Simulation summary

formula & case & functional & remark & ¹¹⁵In NQCC (C_Q) [MHz] & EFG tensor asymmetry \\
\hline
amorphous InGaZnO4 (cooled at 3 K/ps) & In atom (bonded to 6 O; to 5 O without the defect; 2.80 Å from the defect) at interstitial H (charge -1; as a hydroxyl; nearest metals Ga at 2.4 Å, Ga at 2.5 Å, Zn at 2.5 Å, Ga at 2.8 Å and In at 2.8 Å) & r²SCAN & such values missed their lab check, which had only other elements; a learned potential made the glass; the structure isn't a minimum in HSE06; metals trap two of the electrons, and in HSE06 such forms are almost never as stable as charge +1; includes a lasting rearrangement of the glass & 99 & 0.67 \\